Computed values

According to r2SCAN+rVV10, the reaction O-H* + Ru(acac)2(CO)2 → O-Ru(acac)(CO)2* + Hacac (Ru(acac)2(CO)2 = bis(acetylacetonato)dicarbonylruthenium) on amorphous SiO2 with 4.1 OH per nm² (1.45 nm² cell) (remark: this method missed its lab check on barriers; an approximate top, which may be no true saddle; crowded by its periodic images; one patch of a glass that a learned potential made; the saddle may be that of another motion; the slab has a lower form) has an activation barrier from the adsorbed state of 1.12 eV and a ΔETS (vs. separated reactants) of -0.21 eV.
According to rev-vdW-DF2//r2SCAN+rVV10, the etch step (*Si)SiCl3 + Cl(g) → *Si• + SiCl4(g) (Cl• breaking the last Si-Si back bond; once the site has reacted with 2 Cl2; Ge in place of one of the site's Si neighbours) on (2×1) Si(100) with Cl on every dimer atom, one each (surface area of 1.18 nm² per cell) (remark: r2SCAN+rVV10 missed its lab check on barriers; a lower path may exist; includes the strain of a crowded layer; semilocal DFT tends to lower or remove radicals' barriers) has an activation energy from the adsorbed state of 0.36 eV and an Ea,rev (from the adsorbed products) of 4.44 eV.